{"formula": "HgCd2BeTe4", "sg": "I-42m", "xc": "r2SCAN+rVV10", "net magnetic moment μ [μ_B/atom]": 0.0}
{"formula": "Sc3CS2", "sg": "P-3m1", "xc": "DFT (r2SCAN)", "net magnetic moment μ [μ_B/atom]": 0.0}
{"formula": "V6O7", "sg": "R-3, no. 148", "xc": "DFT (r2SCAN)", "net magnetic moment μ [μ_B/atom]": 0.0}
{"formula": "SnW2O8", "sg": "P2/c", "xc": "DFT (r2SCAN)", "net magnetic moment μ [μ_B/atom]": 0.0}
{"formula": "Hg4Pd3MgNa", "sg": "P6/mmm, no. 191", "xc": "DFT (r2SCAN)", "net magnetic moment μ [μ_B/atom]": 0.0}
{"formula": "AuSiP", "sg": "R3m, no. 160", "xc": "DFT (r2SCAN)", "net magnetic moment μ [μ_B/atom]": 0.0}
{"formula": "RhHf4N2", "sg": "I4/mmm, no. 139", "xc": "DFT (PBEsol)", "net magnetic moment μ [μ_B/atom]": 0.0}
{"formula": "Li2LaScCd2Sb4", "sg": "P-3m1", "xc": "DFT (PBEsol)", "net magnetic moment μ [μ_B/atom]": 0.0}